Simulation summary

an isolated Nb⁰–Te⁰ atom pair (state: lowest found, energy reference: free atoms) was studied in scalar-relativistic CCSD(T) (remark: not checked against measurements), where its interaction energy (1.4 Å apart) equals 52.78 eV, its interaction energy (1.5 Å apart) equals 34.62 eV, its interaction energy (1.6 Å apart) equals 22.08 eV, its interaction energy (1.8 Å apart) equals 6.987 eV, its interaction energy (2 Å apart) equals -0.017 eV and its interaction energy (2.2 Å apart) equals -2.969 eV.